Calculated properties

rev-vdW-DF2//r2SCAN+rVV10 predicts that CH₂ on am-SiO₂ with a surface OH concentration of 4.1×10¹⁴ cm⁻² (coverage 0.69 per nm², reacted: CH3 (with H from the surface, on O)) (remark: the same calculation in r2SCAN+rVV10 missed its lab check; one small patch, and a learned potential made the glass; the surface is metastable, as it has a lower form; other products may be lower) has a reactive adsorption energy E_ads vs. gas-phase adsorbate (more negative = stronger binding) of -4.11 eV.
RPBE-D3//r2SCAN+rVV10 predicts that CF3 adsorbed on bare Si(100), with buckled dimers (p(2×2)) (coverage 0.85 per nm², reacted: split into CF2 (on Si) and F (on Si), 1 C-F bond opened) (remark: the same calculation in r2SCAN+rVV10 missed its lab check; other products may be lower) has a reactive adsorption energy E_ads vs. gas-phase adsorbate (more negative = stronger binding) of -3.57 eV.